Calculated properties

formula	case	method	remark	result
interface-adjacent O interstitial in the Al2SiO5/GaN(0001) heterostructure	0.0 Å into the amorphous Al2SiO5 from interface 2, the N face, (000-1), of GaN against Al2SiO5, bonded to 1 Al + 3 Ga at charge +2, bonded to 1 Ga + 2 Si at charge -2	r2SCAN	one site in one model; includes a wider rearrangement of the stack; the defect moves or rebonds away from this site; its depth differs with its charge; the same calculation in HSE06 missed its lab check	(+2/0) charge transition level above the VBM of GaN 0.93 eV
O vacancy with added H near the HfO2/GaN(0001) interface	HfO2/GaN interface #1 (Ga-polar, (0001)), 0.8 Å on the amorphous HfO2 side	HSE06	one site in one model; a metastable level; the passivant doesn't stay bonded at the defect; includes a wider rearrangement of the stack; this method missed its lab check	(+3/+2) charge transition level above the VBM of GaN 1.99 eV; (+2/+1) charge transition level above the VBM of GaN 0.96 eV
an O vacancy with added H near the interface of SiO2 on the polar faces of GaN	2.5 Å into the amorphous SiO2 from interface 1, the Ga face, (0001), of GaN against SiO2	HISS	one site in one model; the passivant doesn't stay bonded at the defect; the defect moves or rebonds away from this site; the same calculation in HSE06 missed its lab check	(+3/+1) charge transition level above the VBM of GaN 1.90 eV
interstitial H near the interface of Si3N4 on the polar faces of GaN	2.5 Å into the GaN from interface 2, the N face, (000-1), of GaN against Si3N4, bonded to 1 N at charge +1, bonded to 2 Ga at charge -1	HISS	one site in one model; a metastable level in HSE06; the H stays a proton, with its electrons on the stack's own atoms; the same calculation in HSE06 missed its lab check	(+1/0) charge transition level above the VBM of GaN 3.74 eV; (0/-1) charge transition level above the VBM of GaN 3.25 eV
O on N's site with added H near the interface of Al2O3 on GaN(0001)	in the GaN, 6.2 Å away from interface 2 with Al2O3, nitrogen face (000-1)	r2SCAN	one site in one model; one charge is only metastable; the passivant doesn't stay bonded at the defect; the same calculation in HSE06 missed its lab check	(+2/+1) charge transition level above the VBM of GaN 2.69 eV
a Ga vacancy near the interface of pseudomorphic Al0.25Ga0.75N on GaN(0001)	1.6 Å into the GaN from interface 2, the N face, (000-1), of GaN against Al0.25Ga0.75N, at a site bonded to 4 N	HISS	one site in one model; the defect moves or rebonds away from this site; the same calculation in HSE06 missed its lab check	(+4/+3) charge transition level above the VBM of GaN 0.47 eV; (+3/0) charge transition level above the VBM of GaN 1.11 eV